Relaxed structures from a DFT study of a free-standing (-111) film of 6 cation layers cut from monoclinic (P21/c) Hf0.5Zr0.5O2; Hf and Zr in alternate planes, bare, doped with 1 Ce for Hf per 44 Å² cell

They can include metastable forms, forms that only their symmetry keeps from distorting, and reference structures, such as a clean host or a free molecule. Many lattices were held, and may come from another functional. Learned potentials proposed many of the starting structures, and made any amorphous part.

A film (1 Ce, 11 Hf, 48 O and 12 Zr atoms), relaxed in r2SCAN+rVV10:
72
Lattice="6.7262 0 0 3.2387 6.5365 0 0 0 32.3" pbc="T T F"
O 8.498 4.362 6.991
O 5.555 3.513 7.436
O 0.268 0.183 7.543
O 3.401 2.322 7.854
Zr 3.533 4.457 7.854
Hf 5.389 1.567 8.157
O 7.275 6.501 8.192
Zr 2.076 0.86 8.42
Hf 7.137 4.451 8.44
O 7.337 2.312 8.935
O 5.161 5.41 9.134
O 2.357 4.525 9.479
O 5.124 1.875 10.11
O 2.37 1.144 10.5
O 6.886 4.256 10.715
Zr 7.106 2.07 11.044
O 0.194 0.011 11.14
Hf 5.378 5.629 11.265
Zr 8.848 4.997 11.46
O 4.09 4.08 11.604
Hf 3.856 2.062 11.739
O 7.331 6.419 12.029
O 1.903 2.964 12.256
O 5.788 2.155 12.61
O 5.15 6.075 13.278
O 9.093 5.266 13.67
O 3.62 1.852 13.874
Zr 7.103 6.18 14.18
O 6.914 4.136 14.282
Hf 2.128 3.261 14.452
Zr 5.605 2.591 14.617
O 0.84 1.691 14.747
Hf 3.867 6.198 14.864
O 4.095 4.01 15.189
O 5.381 0.577 15.4
O 5.803 6.277 15.765
O 1.908 3.675 16.437
O 5.859 2.873 16.825
O 3.624 5.99 17.017
Zr 3.87 3.789 17.346
O 3.681 1.743 17.447
Hf 5.623 0.86 17.582
Zr 2.372 0.188 17.76
O 7.571 5.831 17.891
Hf 7.351 3.806 18.034
O 0.862 1.612 18.332
O 5.385 4.718 18.559
O 2.561 3.892 18.922
O 5.423 1.242 19.587
O 2.61 0.475 19.976
O 7.107 3.578 20.174
Zr 7.356 1.38 20.475
O 3.689 5.883 20.631
Hf 5.625 4.989 20.775
Zr 2.365 4.35 20.932
O 4.322 3.413 21.038
Hf 4.12 1.378 21.156
O 7.592 5.747 21.464
O 2.127 2.302 21.717
O 6.076 1.548 22.107
O 5.437 5.33 22.771
O 2.544 4.538 23.116
O 3.843 1.132 23.221
Zr 7.359 5.509 23.734
Hf 2.389 2.543 23.776
Zr 5.787 1.887 24.081
O 7.185 3.462 24.073
O 1.098 1.151 24.44
Ce 4.189 5.467 24.608
O 5.578 0.003 24.844
O 4.128 3.1 24.797
O 6.093 5.646 25.309

A film (1 Ce, 11 Hf, 48 O and 12 Zr atoms), relaxed in r2SCAN+rVV10:
72
Lattice="6.7262 0 0 3.2387 6.5365 0 0 0 32.3" pbc="T T F"
O 8.47 4.407 7.013
O 5.526 3.56 7.459
O 0.24 0.232 7.564
O 3.372 2.374 7.886
Zr 3.503 4.507 7.875
O 4.005 0.013 8.199
Hf 5.359 1.615 8.179
Zr 2.048 0.908 8.443
Hf 7.108 4.501 8.462
O 7.31 2.361 8.959
O 5.134 5.458 9.158
O 2.325 4.587 9.5
O 5.097 1.911 10.135
O 2.343 1.189 10.524
O 6.859 4.302 10.739
Zr 7.078 2.117 11.068
O 0.169 0.059 11.177
Hf 5.351 5.675 11.291
Zr 8.822 5.043 11.485
O 4.06 4.123 11.617
Hf 3.83 2.107 11.764
O 7.305 6.463 12.06
O 1.875 3.009 12.28
O 5.758 2.213 12.633
O 5.126 6.098 13.308
O 9.066 5.303 13.699
O 3.594 1.892 13.898
Zr 7.074 6.217 14.21
O 6.889 4.176 14.331
Hf 2.101 3.298 14.475
Zr 5.578 2.625 14.644
O 7.535 1.725 14.749
Hf 3.84 6.236 14.895
O 4.071 4.046 15.222
O 5.354 0.614 15.431
O 5.772 6.339 15.795
O 1.887 3.672 16.465
O 5.834 2.892 16.858
O 3.599 6.021 17.046
Zr 3.844 3.815 17.374
O 3.661 1.774 17.521
Hf 5.597 0.883 17.623
Zr 2.348 0.215 17.8
O 7.536 5.851 17.886
Hf 7.33 3.83 18.058
O 0.834 1.634 18.383
O 5.36 4.742 18.592
O 2.529 3.968 18.933
O 5.399 1.186 19.642
O 2.595 0.473 20.023
O 7.092 3.592 20.197
Zr 7.334 1.389 20.528
O 3.678 5.9 20.735
Hf 5.603 4.983 20.79
O 4.284 3.401 20.981
Zr 2.335 4.359 20.959
Hf 4.124 1.375 21.227
O 7.521 5.738 21.568
O 2.132 2.311 21.755
O 6.041 1.628 22.133
O 5.387 5.114 22.828
O 2.57 4.553 23.083
O 3.839 1.102 23.369
Zr 2.398 2.584 23.84
Zr 7.276 5.498 23.883
O 1.116 0.98 24.195
Ce 5.82 1.903 24.331
O 7.356 3.478 24.435
Hf 4.127 5.434 24.376
O 3.998 3.338 24.902
O 8.93 6.307 24.946
O 5.889 5.602 25.287

A film (1 Ce, 11 Hf, 48 O and 12 Zr atoms), relaxed in r2SCAN+rVV10:
72
Lattice="6.7262 0 0 3.2387 6.5365 0 0 0 32.3" pbc="T T F"
O 8.514 4.365 6.979
O 5.57 3.515 7.421
O 0.283 0.182 7.528
O 3.416 2.32 7.832
Zr 3.549 4.457 7.841
Hf 5.404 1.568 8.14
O 7.293 6.502 8.186
Zr 2.091 0.861 8.405
Hf 7.152 4.452 8.427
O 7.353 2.313 8.918
O 5.176 5.411 9.121
O 2.375 4.518 9.468
O 5.139 1.883 10.093
O 2.385 1.149 10.484
O 6.901 4.258 10.701
Zr 7.122 2.072 11.027
O 0.209 0.013 11.116
Hf 5.394 5.633 11.253
Zr 8.863 5.004 11.444
O 4.108 4.085 11.601
Hf 3.874 2.065 11.721
O 7.345 6.423 12.013
O 1.919 2.969 12.237
O 5.805 2.147 12.594
O 5.163 6.097 13.265
O 9.107 5.281 13.651
O 3.637 1.858 13.858
O 6.924 4.142 14.244
Zr 7.116 6.188 14.17
Hf 2.143 3.271 14.418
Zr 5.62 2.596 14.599
O 0.858 1.703 14.738
Hf 3.879 6.212 14.853
O 4.11 4.022 15.16
O 5.396 0.584 15.393
O 5.82 6.273 15.762
O 1.913 3.715 16.393
O 5.87 2.885 16.803
O 3.633 6.012 17.006
Zr 3.887 3.809 17.308
O 3.7 1.754 17.403
Hf 5.629 0.875 17.592
Zr 2.379 0.219 17.757
O 7.59 5.849 17.92
Hf 7.36 3.822 17.985
O 0.854 1.637 18.322
O 5.399 4.745 18.528
O 2.568 3.845 18.853
O 5.423 1.235 19.625
O 2.67 0.577 19.945
O 7.073 3.588 20.139
Zr 7.382 1.461 20.476
O 3.788 5.973 20.488
Zr 5.652 5.046 20.765
Ce 2.381 4.449 20.971
O 4.401 3.427 21.078
Hf 4.135 1.401 21.222
O 7.456 5.814 21.608
O 2.147 2.259 21.817
O 6.095 1.516 22.142
O 5.278 5.436 22.793
O 2.54 4.591 23.23
O 3.874 1.173 23.356
Hf 2.393 2.577 23.86
Zr 7.249 5.552 23.911
Zr 5.812 1.885 24.129
O 7.174 3.466 24.075
O 1.1 1.101 24.427
Hf 4.133 5.52 24.415
O 4.158 3.298 24.762
O 8.895 6.482 24.883
O 5.904 5.586 25.321

A film (1 Ce, 11 Hf, 48 O and 12 Zr atoms), relaxed in r2SCAN+rVV10:
72
Lattice="6.7262 0 0 3.2387 6.5365 0 0 0 32.3" pbc="T T F"
O 8.509 4.342 6.99
O 5.566 3.491 7.433
O 0.28 0.159 7.539
O 3.412 2.296 7.841
Zr 3.545 4.434 7.851
Hf 5.401 1.544 8.155
O 7.29 6.478 8.201
Zr 2.088 0.839 8.417
Hf 7.149 4.427 8.438
O 7.349 2.289 8.93
O 5.172 5.387 9.131
O 2.372 4.492 9.478
O 5.135 1.863 10.107
O 2.382 1.127 10.496
O 6.898 4.234 10.712
Zr 7.118 2.05 11.042
O 3.443 6.527 11.125
Hf 5.391 5.61 11.257
Zr 8.861 4.978 11.456
O 4.105 4.063 11.61
Hf 3.868 2.045 11.736
O 7.342 6.401 12.02
O 1.915 2.946 12.255
O 5.801 2.125 12.61
O 5.16 6.075 13.267
O 9.103 5.255 13.661
O 3.629 1.838 13.871
Zr 7.115 6.166 14.169
O 6.923 4.12 14.254
Hf 2.137 3.248 14.452
Zr 5.61 2.588 14.614
O 0.855 1.681 14.769
Hf 3.879 6.181 14.852
O 4.097 3.999 15.182
O 5.392 0.566 15.388
O 5.819 6.239 15.756
O 1.907 3.708 16.434
O 5.861 2.881 16.813
O 3.631 5.985 17.006
O 3.686 1.734 17.416
Zr 3.86 3.782 17.36
Hf 5.644 0.863 17.546
Zr 2.37 0.188 17.74
O 7.584 5.848 17.943
Hf 7.352 3.812 18.036
O 0.891 1.631 18.293
O 5.372 4.715 18.56
O 2.562 3.853 18.951
O 5.491 1.352 19.528
O 2.505 0.437 19.939
O 7.085 3.601 20.168
Zr 7.38 1.421 20.475
O 3.584 5.941 20.645
Hf 5.569 5.008 20.774
Zr 2.31 4.375 20.989
O 4.275 3.523 21.105
Ce 4.138 1.362 21.2
O 7.482 5.655 21.584
O 2.057 2.348 21.808
O 6.152 1.637 22.201
O 5.322 5.449 22.777
O 2.553 4.585 23.131
O 3.867 1.156 23.46
Hf 2.389 2.608 23.863
Zr 7.252 5.532 23.928
Zr 5.841 1.879 24.185
O 7.214 3.47 24.233
O 1.105 1.091 24.39
Hf 4.127 5.509 24.377
O 4.146 3.337 24.759
O 8.922 6.447 24.885
O 5.885 5.592 25.31

A film (1 Ce, 11 Hf, 48 O and 12 Zr atoms), relaxed in r2SCAN+rVV10:
72
Lattice="6.7262 0 0 3.2387 6.5365 0 0 0 32.3" pbc="T T F"
O 8.49 4.347 7.008
O 5.546 3.496 7.452
O 0.26 0.165 7.557
O 3.392 2.304 7.863
Zr 3.525 4.44 7.869
Hf 5.38 1.55 8.172
O 7.268 6.484 8.213
Zr 2.068 0.844 8.435
Hf 7.129 4.434 8.456
O 7.328 2.295 8.95
O 5.152 5.393 9.15
O 2.35 4.503 9.496
O 5.114 1.862 10.126
O 2.361 1.13 10.515
O 6.877 4.239 10.731
Zr 7.096 2.055 11.061
O 3.423 6.532 11.15
Hf 5.369 5.614 11.28
Zr 8.84 4.982 11.475
O 4.083 4.065 11.625
Hf 3.848 2.046 11.755
O 7.32 6.403 12.043
O 1.895 2.949 12.273
O 5.779 2.133 12.628
O 5.139 6.068 13.293
O 9.081 5.256 13.682
O 3.61 1.834 13.889
Zr 7.092 6.164 14.193
O 6.904 4.12 14.283
Hf 2.119 3.245 14.463
Zr 5.59 2.584 14.634
O 0.833 1.679 14.778
Hf 3.854 6.18 14.881
O 4.079 3.997 15.196
O 5.372 0.565 15.417
O 5.791 6.243 15.78
O 1.897 3.697 16.444
O 5.833 2.881 16.836
O 3.607 5.966 17.036
O 3.657 1.728 17.41
Zr 3.852 3.782 17.377
Hf 5.601 0.859 17.579
Zr 2.36 0.179 17.764
O 7.566 5.826 17.895
Hf 7.351 3.811 18.028
O 0.831 1.613 18.268
O 5.379 4.708 18.582
O 2.55 3.812 18.964
O 5.314 1.243 19.603
O 2.651 0.442 19.99
O 7.125 3.67 20.191
O 3.661 5.796 20.547
Ce 7.316 1.406 20.551
Hf 5.615 4.992 20.788
Zr 2.352 4.362 21.007
O 4.353 3.411 21.109
Zr 4.07 1.373 21.271
O 7.543 5.73 21.607
O 2.191 2.356 21.854
O 5.986 1.525 22.272
O 5.3 5.496 22.763
O 2.578 4.594 23.162
O 3.818 1.158 23.432
Hf 2.392 2.615 23.901
Zr 7.269 5.548 23.89
O 7.177 3.473 24.116
Zr 5.78 1.895 24.232
O 1.082 1.116 24.441
Hf 4.137 5.547 24.387
O 4.143 3.322 24.807
O 8.895 6.461 24.905
O 5.898 5.584 25.292

A film (1 Ce, 11 Hf, 48 O and 12 Zr atoms), relaxed in r2SCAN+rVV10:
72
Lattice="6.7262 0 0 3.2387 6.5365 0 0 0 32.3" pbc="T T F"
O 8.519 4.329 7.001
O 5.575 3.481 7.43
O 0.295 0.134 7.533
O 3.421 2.273 7.816
Zr 3.553 4.413 7.86
Hf 5.41 1.527 8.131
O 7.301 6.46 8.198
Zr 2.101 0.815 8.407
Hf 7.156 4.411 8.446
O 7.36 2.27 8.913
O 5.184 5.369 9.141
O 2.387 4.46 9.495
O 5.136 1.861 10.076
O 2.39 1.112 10.485
O 6.903 4.224 10.714
Zr 7.135 2.042 11.018
O 3.461 6.508 11.11
Hf 5.395 5.599 11.277
Zr 8.865 4.976 11.471
Hf 3.873 2.029 11.703
O 4.125 4.049 11.654
O 7.331 6.393 12.026
O 1.926 2.941 12.238
O 5.806 2.051 12.552
O 5.162 6.041 13.316
O 9.149 5.315 13.654
O 3.593 1.816 13.851
O 7.022 4.172 14.165
Zr 7.123 6.212 14.197
Zr 2.174 3.278 14.476
Ce 5.635 2.639 14.659
O 0.936 1.666 14.826
Hf 3.885 6.183 14.915
O 4.004 4.061 15.299
O 5.39 0.498 15.491
O 5.833 6.184 15.821
O 1.841 3.698 16.501
O 5.808 2.882 16.981
O 3.626 6.005 17.1
O 3.645 1.736 17.446
Zr 3.813 3.799 17.452
Hf 5.598 0.852 17.673
Zr 2.35 0.195 17.817
O 7.549 5.843 18.028
Hf 7.322 3.815 18.12
O 0.834 1.619 18.41
O 5.35 4.737 18.647
O 2.529 3.857 19.011
O 5.377 1.288 19.669
O 2.58 0.508 20.042
O 7.078 3.597 20.263
Zr 7.333 1.402 20.546
O 3.63 5.905 20.642
Hf 5.582 5.012 20.815
Zr 2.317 4.386 21.031
O 4.292 3.442 21.129
Hf 4.089 1.398 21.251
O 7.516 5.765 21.571
O 2.111 2.319 21.805
O 6.043 1.564 22.179
O 5.309 5.45 22.796
O 2.55 4.592 23.152
O 3.839 1.17 23.363
Hf 2.381 2.601 23.851
Zr 7.254 5.552 23.888
O 7.18 3.476 24.118
Zr 5.801 1.894 24.151
O 1.085 1.106 24.394
Hf 4.128 5.527 24.395
O 4.138 3.317 24.759
O 8.893 6.474 24.871
O 5.893 5.602 25.299

A film (1 Ce, 11 Hf, 48 O and 12 Zr atoms), relaxed in r2SCAN+rVV10:
72
Lattice="6.7262 0 0 3.2387 6.5365 0 0 0 32.3" pbc="T T F"
O 8.519 4.353 6.977
O 5.577 3.506 7.413
O 0.29 0.172 7.521
O 3.425 2.313 7.834
Zr 3.552 4.448 7.837
Hf 5.415 1.558 8.124
O 7.299 6.493 8.17
Zr 2.101 0.848 8.404
Hf 7.155 4.444 8.427
O 7.359 2.304 8.909
O 5.181 5.398 9.125
O 2.378 4.519 9.464
O 5.148 1.871 10.083
O 2.399 1.128 10.474
O 6.9 4.253 10.696
Zr 7.128 2.064 11.019
O 0.209 0.006 11.103
Hf 5.392 5.631 11.266
Zr 8.862 5.004 11.438
O 4.113 4.084 11.626
Hf 3.91 2.053 11.701
O 7.321 6.401 12.019
O 1.947 2.952 12.165
O 5.841 2.174 12.609
O 5.118 6.124 13.3
O 9.074 5.341 13.654
O 3.723 1.786 13.829
Zr 7.076 6.176 14.2
O 6.797 4.151 14.327
Ce 2.093 3.194 14.492
Zr 5.551 2.548 14.67
O 7.426 1.629 14.875
Hf 3.841 6.142 14.922
O 4.14 4.024 15.291
O 5.311 0.523 15.499
O 5.781 6.339 15.804
O 1.895 3.735 16.586
O 5.84 2.864 16.913
O 3.614 5.987 17.094
O 3.651 1.748 17.499
Zr 3.851 3.794 17.466
Hf 5.6 0.853 17.659
Zr 2.352 0.196 17.825
O 7.535 5.837 17.999
Hf 7.321 3.804 18.144
O 0.838 1.611 18.416
O 5.361 4.725 18.653
O 2.541 3.871 19.037
O 5.388 1.26 19.672
O 2.587 0.492 20.056
O 7.081 3.582 20.275
Zr 7.339 1.385 20.557
O 3.648 5.893 20.68
Hf 5.592 4.999 20.84
Zr 2.328 4.368 21.044
O 4.304 3.423 21.136
Hf 4.1 1.381 21.261
O 7.528 5.748 21.585
O 2.12 2.303 21.818
O 6.053 1.555 22.19
O 5.33 5.408 22.821
O 2.561 4.571 23.175
O 3.851 1.146 23.375
Hf 2.395 2.578 23.866
Zr 7.268 5.527 23.912
Zr 5.813 1.871 24.166
O 7.197 3.452 24.156
O 1.098 1.076 24.392
Hf 4.141 5.502 24.417
O 4.153 3.29 24.776
O 8.905 6.455 24.893
O 5.906 5.584 25.323
